gas-phase silylation Ni(dmap)2 + SiH2Cl2 → Ni(SiHCl2)(dmap) + Hdmap, Hdmap: 1-dimethylamino-2-propanol, dmap: 1-dimethylamino-2-propoxide; ωB97X-D3(BJ) (remark: a ground state's spin is unsure); interatomic distance R(Ni-Si) of the newly created bond in the first product: 2.36 Å; Ni–Si Mayer bond order in the first product (new bond): 0.90; q_Hirshfeld(Ni) in product 1: 0.27 e